Simulation summary

| Formula | Case | Method | Remark | Result |
|---|---|---|---|---|
| Ga vacancy with added 2 H near the interface of Si3N4 on the polar faces of Al0.25Ga0.75N | 3.2 Å into the Al0.25Ga0.75N from interface 1, the metal face, (0001), of Al0.25Ga0.75N against Si3N4 | HISS | one site in one model; the defect moves or rebonds away from this site; includes a wider rearrangement of the stack; not checked against measurements | energy released on binding 2 free H atoms at constant charge +2 9.10 eV |
| (V_O + 2H) defect near the interface of Al2O3 with the Ge(001) substrate | 0.4 Å into the amorphous Al2O3 from interface 1, the upper (001) face of Ge against Al2O3 | r2SCAN meta-GGA | one site in one model; includes a wider rearrangement of the stack; the carrier is trapped on other atoms nearby; its rebonding leaves an atom further out short of a bond; not checked against measurements | energy released on binding 2 free H atoms at constant charge -1 4.71 eV; energy released on binding 2 free H atoms at constant charge -2 4.55 eV |